Simulation summary

Calculations on BeMgCu4Si2Te8 [P-4, tetragonal] with r²SCAN+rVV10 yield a mass density of 5.43 g cm⁻³, an E_hull (compound itself excluded from the hull) of 30 meV/atom and a cohesive energy E_c of 3.48 eV/atom.